Simulation summary

Crystal & Space group & Case & Method & Remark & Result \\
\hline
intermetallic MnRh$_{6}$Cd$_{4}$In & Amm2 & - & DFT (r2SCAN) & - & atomic volume 16 Å³/atom \\
intermetallic Ba$_{6}$Au$_{2}$Al(100) surface & Fmmm & 11.4 Å thick & hybrid DFT (HSE06) & - & computed E$_{gap}$ 0.0 eV \\
CsTlTeSe2 & C2/m & (010) surface, 10.7 Å film & PBEsol+D3(BJ) & - & computed lowest direct band-gap energy E$_{dir}$ 0.924 eV \\
SrMoF$_{6}$ (strontium molybdenum fluoride) & Fm-3m & (001) surface plane, 13.0 Å thick & hybrid DFT (HSE06) & - & maximum spin magnetic moment on a single atom 1.296 μ_B \\
intermetallic Ni$_{3}$CuAl$_{4}$ & Pmmm & Ge$_{Al}$ (next to 8 Ni), 1 out of 16 & SevenNet-l3i5 (machine-learned potential) & - & substitution energy E$_{sub}$ 1.2 eV \\
tetragonal HfMoWO9 & P4mm, #99 & - & DFT (r2SCAN) & - & spin polarisation of the electronic states near the Fermi level -65.90 %; maximum spin magnetic moment on a single atom 0.529 μ_B \\
TaNbW$_{2}$S$_{8}$ (tantalum niobium tungsten sulfide) & P3m1 & neutral V$_{W}$ (site 2 of 2), 36-atom host supercell & rev-vdW-DF2 & - & DOS within ~0.4 eV of E$_{F}$ 0.406 states/eV per atom \\
Na$_{2}$AgTlF$_{6}$ (sodium silver thallium fluoride) & R3 & Pb$_{Tl}$, 1 out of 4 & DFT (LDA) & - & substitution energy E$_{sub}$ -1.1 eV \\
InGa$_{6}$Sb$_{7}$ (indium gallium antimonide) & P1 & neutral V$_{Sb}$ (site 1 of 7), pure-element reservoirs, 28-atom supercell & r2SCAN+D4 & - & formation energy E$_{f}$ 2.9 eV \\
intermetallic HfZr$_{3}$Pd$_{2}$(110) surface & P4mm & 7.0 Å thick & DFT (PBEsol) & - & work function φ 3.8 eV \\
Ba3In2As3P & Cm & - & DFT (r2SCAN) & - & mean As NN distance 2.648 angstrom; mean P NN distance 2.676 angstrom \\
Ag$_{2}$CdS$_{4}$Si & Pmn2$_{1}$ & Sn$_{Si}$, 1 out of 4 & DFT (LDA) & doubtful: it includes the strain energy of another functional's geometry & substitution energy E$_{sub}$ 1.2 eV \\
PbFe$_{2}$SnO$_{6}$ (lead iron tin oxide) & Pmn2$_{1}$ & (010) surface plane, 11.0 Å thick & SevenNet-l3i5 (machine-learned potential) & not the ground state & surface energy 0.5 J/m2 \\
intermetallic Pt$_{3}$Zn$_{2}$(10-11) surface & R-3m & 7.3 Å thick & DFT (r2SCAN) & - & avg. NN distance r$_{NN}$ 2.523 angstrom; film thickness (nucleus to nucleus) 6.706 angstrom; shortest interatomic distance 2.510 angstrom \\
ZrS & P4/nmm & Bi substituting for Zr, 1 in 16 & r2SCAN+SOC & - & substitution energy E$_{sub}$ 3.7 eV \\
FeCo5 & P4/mmm & - & DFT (PBEsol) & - & lattice parameter a 2.455 angstrom; c 10.51 angstrom; ρ$_{calc}$ 9.190 g/cm³; avg. NN distance r$_{NN}$ 2.438 angstrom; shortest interatomic distance 2.430 angstrom \\
Br$_{4}$I$_{2}$Rb$_{2}$Te(101) surface & I4/m & 6.4 Å thick & hybrid DFT (HSE06) & - & surface energy 0.0 J/m2 \\
BrClIn$_{2}$O$_{8}$Sb$_{4}$ & I4/mmm & - & DFT (r2SCAN) & - & m$_{h}$* (harmonic average over directions) 0.733 mₑ; median energy of optical transitions 6.187 eV \\
intermetallic Zr$_{5}$TiZn$_{4}$ & P4/mmm & - & DFT (PBEsol) & - & atomic volume 18 Å³/atom \\
Mg$_{2}$P$_{4}$SiSn(100) surface & I-4 & 11.6 Å thick & MACE-MPA-0 (machine-learned potential) & - & surface energy 0.9 J/m2 \\
intermetallic Ca$_{2}$RhAl$_{3}$ & P6$_{3}$/mmc & - & hybrid DFT (HSE06) & - & computed E$_{gap}$ 0.0 eV \\
Au9CuIn2 & P4/mmm & Co substituting for Au (site 4 of 4), 1 in 18 & AM05 & doubtful: it includes the strain energy of another functional's geometry & substitution energy E$_{sub}$ 1.1 eV \\
Sc$_{5}$Ge$_{3}$ (scandium germanide) & Fmmm & - & vdW-DF3-opt2 & - & DOS within ~0.4 eV of E$_{F}$ 1.064 states/eV per atom \\
intermetallic Be$_{2}$Ru & P6$_{3}$/mmc & neutral V$_{Be}$ (site 2 of 2), 36-atom host supercell & hybrid DFT (HSE06) & - & DOS within ~0.4 eV of E$_{F}$ 0.482 states/eV per atom \\
Pb$_{6}$SnSe$_{7}$ (lead tin selenide) & C2/m & neutral Pb$_{Se}$ (site 2 of 4), pure-element reservoirs, 42-atom supercell & PET-OMAD-S (machine-learned potential) & - & formation energy E$_{f}$ 2.2 eV \\
intermetallic MgSc$_{2}$Ir & P4/mmm & - & TM & - & computed E$_{gap}$ 0.0 eV \\
CGaMo$_{2}$ MAX phase & P6$_{3}$/mmc & - & DFT (r2SCAN) & - & DOS within ~0.4 eV of E$_{F}$ 0.554 states/eV per atom \\
rocksalt PuS & - & Se$_{S}$, 1 out of 16 & DFT (LDA) & doubtful: it includes the strain energy of another functional's geometry & substitution energy E$_{sub}$ 0.9 eV \\
FO$_{7}$Ta$_{3}$ & Cmmm & - & HISS & - & computed E$_{gap}$ 4.6 eV \\
SnPo & F-43m & (110) surface, 10.2 Å film & HSE12 & - & computed E$_{gap}$ 1.1 eV \\
Cd$_{5}$SSe$_{4}$ & C2/m & - & DFT (r2SCAN) & - & ρ$_{calc}$ 6.712 g/cm³; avg. NN distance r$_{NN}$ 2.783 angstrom; lattice parameter a 13.25 angstrom; length of lattice vector b 3.992 angstrom; c 9.785 angstrom; lattice angle β of the conventional cell 119.5 deg \\
Mg2LaZn2 & I4/mmm & - & DFT (r2SCAN) & - & lattice parameter a 4.371 angstrom; c 12.02 angstrom; ρ$_{calc}$ 4.602 g/cm³; avg. NN distance r$_{NN}$ 2.787 angstrom; shortest interatomic distance 2.496 angstrom \\